First-principles data

When an intermediate of the gas-phase ligand exchange ScBr3 + AlI3 → ScBr2I + AlBrI2 (singlet, with both the old and the new bonds) is calculated with ωB97X-D3(BJ), the Al-Br distance (bond that the reaction forms) is 2.42 Å and the Al-Br Mayer bond order (bond that the reaction forms) is 0.68.

When an intermediate complex in the ligand exchange ScBr3 + AlH3 → ScHBr2 + AlH2Br in the gas phase (total spin 0, having both the existing and the new bonds) is calculated with ωB97X-D3(BJ), the Al-Br distance (bond that the reaction forms) is 2.48 Å and the Al-Br Mayer bond order (bond that the reaction forms) is 0.56.

When the transition state of the gas-phase ligand metathesis of MoO2Br2 with Al(CH3)3 yielding MoO2(CH3)Br and Al(CH3)2Br (on the singlet potential energy surface) is calculated with ωB97X-D3(BJ), the Al-Br distance (forming bond) is 4.41 Å and the Al-Br Mayer bond order (forming bond) is 0.00.

When the post-reaction complex for the gas-phase ligand metathesis TaBr5 + AlH3 → TaHBr4 + AlH2Br (singlet state) is calculated with ωB97X-D3(BJ), the Al-Br distance (bond that the reaction forms) is 2.26 Å and the Al-Br Mayer bond order (bond that the reaction forms) is 1.15.

When gaseous AlBr3(NMe3) is calculated with PBE0-D3(BJ), the Al-Br distance (centre to ligand) is 2.279 Å, the Al-N distance (centre to ligand) is 2.013 Å, the intrinsic atomic orbital charge on the central Al is 0.78 e and the Bader charge on the central Al is 2.37 e.

When the reactant complex of the gas-phase ligand exchange MoO2Br2 + Al(CH3)2Cl → MoO2BrCl + Al(CH3)2Br (singlet) is calculated with ωB97X-D3(BJ), the Al-Br distance (bond that the reaction forms) is 4.33 Å and the Al-Br Mayer bond order (bond that the reaction forms) is 0.00.

When the product complex of the gas-phase ligand exchange MoBr4 + AlH(CH3)2 → MoHBr3 + Al(CH3)2Br (triplet) is calculated with ωB97X-D3(BJ), the Al-Br distance (bond that the reaction forms) is 2.41 Å and the Al-Br Mayer bond order (bond that the reaction forms) is 0.64.

We ran ωB97X-D3(BJ) on an intermediate of the gas-phase ligand exchange MoO2Br2 + Al(N(CH3)2)3 → MoO2(N(CH3)2)Br + Al(N(CH3)2)2Br (total spin 0, having both the existing and the new bonds) and found that its Al-Br distance (bond that the reaction forms) is 2.40 Å and its Al-Br Mayer bond order (bond that the reaction forms) is 0.66.